Calculated properties

AlPS4 [I222]
functional: r²SCAN+rVV10
ρ$_{calc}$: 2.11 g/cm3
atomisation energy per atom: 3.94 eV atom⁻¹

BiIrTe [P213]
functional: r²SCAN
ρ$_{calc}$: 12.40 g/cm3
energy relative to competing phases: -84 meV atom⁻¹
atomisation energy per atom: 4.18 eV atom⁻¹
observed: BiIrTe (pyrite-type derivative): density 12.79 g/cm³ (298 K, X-ray density)